amorphous In-Ga-Zn oxide (In:Ga:Zn = 2:1:3), O atom (bonded to 3 In and 1 Ga; to 2 In and 1 Ga without the defect; 2.64 Å from the defect) at an O vacancy (charge 0; the missing O was bonded to 1 In, 1 Ga and 2 Zn; nearest metals Zn at 1.7 Å, In at 1.7 Å, Ga at 2.0 Å, Zn at 2.4 Å and Zn at 3.5 Å) by HSE06 on r²SCAN geometries (remark: such values missed their lab check; a learned potential made the glass; it may ionize in a larger cell; includes a lasting rearrangement of the glass) => oxygen-17 quadrupolar coupling C_Q 3.19 MHz
amorphous InGaZnO4 of low density (4.75 g/cm³), O atom (bonded to 1 Ga and 2 Zn; 3.73 Å from the defect) at interstitial H (charge -1; as a hydroxyl; nearest metals Ga at 2.4 Å, Ga at 2.5 Å, Zn at 2.5 Å, Zn at 3.2 Å and In at 3.4 Å) by LAK on r²SCAN geometries (remark: such values missed their lab check; a learned potential made the glass; metals trap two of the electrons, and in HSE06 such forms are almost never as stable as charge +1; includes a lasting rearrangement of the glass) => oxygen-17 quadrupolar coupling C_Q 5.10 MHz